[r²SCAN+rVV10] (21̄1̄3) Cu₃LaS₃ surface (R3̄): surface energy = 0.56 J/m^2
[r²SCAN+rVV10] K₃SbO (Cm): K0 = 18 GPa
[r²SCAN] CdYTlS₃ (Cmcm): shear modulus of elasticity = 13 GPa, elastic modulus = 35 GPa
[r²SCAN+rVV10] GdAg12Cd5InSn5Te12Se12 (C2) (remark: the magnetic order is undecided): net magnetization = 0.15 μB per atom
[r²SCAN] GaFeCu₂O₄ (P2/m): mass per unit volume = 5.91 g/cm3, energy relative to competing phases = 25 meV atom⁻¹, atomisation energy per atom = 4.69 eV/atom
[r²SCAN] In₃Cd₁₅Zr₃₆N₁₉ (P3m1): formation enthalpy = -1.10 eV/atom
[r²SCAN] SnNb₂Ti₄B₁₀S₂ (P6̄m2): specific surface energy of the easiest face in its most favourable termination = 0.47 J/m^2, work function of the most stable termination of the lowest-energy surface = 5.59 eV
[optB86b-vdW] IrMg₂Si (R3m): atomic volume = 17.0 A^3/atom
[r²SCAN+rVV10] AgY₂KTe₄ (Cmcm), neutral missing tellurium atom: vacancy-induced change in total magnetic moment = 0.00 μB
[r²SCAN+rVV10] TlGeTa₂Te₂ (P6₃/mmc): formation enthalpy = -0.21 eV/atom
[r²SCAN] Sn₈Ni₃ (P4/mmm): net magnetization = 0.00 μB per atom
[r²SCAN] (0001) NbCuO₃ surface (R3̄), on: cation: CO adsorption energy at a metal or metalloid cation site = -1.23 eV, H₂O adsorption energy at a metal or metalloid cation site = -0.56 eV, relative energy of adsorption ΔEad(CO) − ΔEad(H₂O) at a surface metal or metalloid ion = -0.68 eV
[r²SCAN] Co₃FeC₂ (Pm): maximum local magnetic moment = 2.21 μB, magnetic polarization J = 0.00 T, abs((N_↑ − N_↓)/(N_↑ + N_↓)) at EF = 0.00 %, magnetic energy difference ΔE = E_other − EFM (lowest-energy other order) = -10 meV per magnetic atom
[r²SCAN+rVV10] Mg₂Li₂SbAs (I4̄2d): mass per unit volume = 3.31 g/cm3, energy relative to competing phases = 14 meV atom⁻¹, atomisation energy per atom = 2.89 eV/atom
[r²SCAN] double perovskite Ba2YSbO6 (Fm-3m): mass per unit volume = 6.44 g/cm3, energy relative to competing phases = -110 meV atom⁻¹, atomisation energy per atom = 5.73 eV/atom
[r²SCAN+U] O3-CrKO₂: formation enthalpy = -2.13 eV/atom